First-principles data

formula & case & method & remark & result \\
\hline
the gas-phase reaction NbBr3 → NbBr2 + Br & - & ωB97M(2)//PBE0-D3(BJ) & not checked against measurements & bond dissociation enthalpy at 298 K 353.0 kJ/mol \\
gas-phase reaction MgCp2(C2H4) → MgCp2 + C2H4 & - & ωB97M-V//PBE0-D3(BJ) & not checked against measurements; a ligand is only loosely held & bond dissociation enthalpy at 298 K 4.7 kJ/mol; Gibbs energy of reaction at 298 K and 1 bar -26 kJ/mol; Gibbs energy of reaction at 500 K and 1 bar -52 kJ/mol; Gibbs energy of reaction at 700 K and 1 bar -78 kJ/mol \\
the gas-phase reaction GaMe2(OSiH3) → GaMe2 + OSiH3 & - & CCSD(T)//PBE0-D3(BJ) & not checked against measurements & bond dissociation enthalpy at 298 K 489.4 kJ/mol \\
gas-phase reaction HfCl3(NMe2) → HfCl3 + NMe2 & - & PBE0-D3(BJ) & not checked against measurements & bond dissociation enthalpy at 298 K 389.1 kJ/mol; reaction entropy at 298 K and 1 bar 177 J/(mol K) \\
the gas-phase reaction TaF5(SMe2) → TaF5 + Me2S & - & CCSD(T)//PBE0-D3(BJ) & not checked against measurements & bond dissociation enthalpy at 298 K 97.6 kJ/mol \\
gas-phase reaction SiF3(dmae) → SiF3 + dmae & dmae: 2-dimethylaminoethoxo & ωB97M(2)//PBE0-D3(BJ) & not checked against measurements & bond dissociation enthalpy at 298 K 547.4 kJ/mol \\
the gas-phase reaction Zr(tBu)(NMe2)3 → Zr(NMe2)3 + tBu & - & ωB97M(2)//PBE0-D3(BJ) & not checked against measurements & bond dissociation enthalpy at 298 K 263.9 kJ/mol \\
the gas-phase reaction ScCl2Br → ScCl2 + Br & - & ωB97M-V//PBE0-D3(BJ) & not checked against measurements & bond dissociation enthalpy at 298 K 414.1 kJ/mol; Gibbs energy of reaction at 298 K and 1 bar 377 kJ/mol; Gibbs energy of reaction at 500 K and 1 bar 350 kJ/mol; Gibbs energy of reaction at 700 K and 1 bar 323 kJ/mol \\
the gas-phase reaction SnMe3(OtBu) → SnMe2(OtBu) + Me & - & ωB97M-V//PBE0-D3(BJ) & - & bond dissociation enthalpy at 298 K 289.2 kJ/mol; Gibbs energy of reaction at 298 K and 1 bar 241 kJ/mol; Gibbs energy of reaction at 500 K and 1 bar 208 kJ/mol; Gibbs energy of reaction at 700 K and 1 bar 175 kJ/mol \\
gas-phase reaction TaCl(OH)4 → TaCl(OH)3 + OH & - & r2SCAN-D4//PBE0-D3(BJ) & not checked against measurements & bond dissociation enthalpy at 298 K 465.2 kJ/mol \\
the gas-phase reaction In(C5Me5) → In + C5Me5 & - & CCSD(T)//PBE0-D3(BJ) & not checked against measurements; spin-orbit coupling is treated only roughly & bond dissociation enthalpy at 298 K 284.2 kJ/mol \\
gas-phase reaction SiF(NMe2)3 → SiF(NMe2)2 + NMe2 & - & r2SCAN-D4//PBE0-D3(BJ) & not checked against measurements & bond dissociation enthalpy at 298 K 384.6 kJ/mol \\
gas-phase reaction CuCp(CNMe) → CuCp + CNMe & CNMe: methyl isocyanide & r2SCAN-D4//PBE0-D3(BJ) & this method missed its lab check & bond dissociation enthalpy at 298 K 265.4 kJ/mol \\
gas-phase reaction V(SiMe3)Cl3 → VCl3 + SiMe3 & - & CCSD(T)//PBE0-D3(BJ) & not checked against measurements; the program warned about an electronic state & bond dissociation enthalpy at 298 K 197.3 kJ/mol \\
gas-phase reaction ZrCp(OMe)3 → ZrCp(OMe)2 + OMe & - & ωB97M-V//PBE0-D3(BJ) & not checked against measurements & bond dissociation enthalpy at 298 K 439.5 kJ/mol; Gibbs energy of reaction at 298 K and 1 bar 386 kJ/mol; Gibbs energy of reaction at 500 K and 1 bar 347 kJ/mol; Gibbs energy of reaction at 700 K and 1 bar 308 kJ/mol \\
gas-phase reaction SiCl2(CO) → SiCl2 + CO & - & ωB97M(2)//PBE0-D3(BJ) & not checked against measurements & bond dissociation enthalpy at 298 K -8.2 kJ/mol \\